Calculated properties

According to RPA@r2SCAN, Sr2PtH4 (space group I4/mmm) has an energy of formation of -0.7 eV/atom. According to r²SCAN, Ge3C (space group R3m, #160) (-1.5% uniaxial strain along [11-20]) has a volume of 17 Å³/atom. At the PBEsol level, Ti6Al3C2N (space group Cm, #8) (+1.2% biaxial strain in the (010) plane) shows a lowest optical phonon at the zone centre (negative if imaginary) of 161.1 cm⁻¹. According to HSE06, La2Ge2Se (space group R-3m, #166) (at 4 GPa) (remark: without LO-TO splitting) has a top optical phonon of 203 cm-1.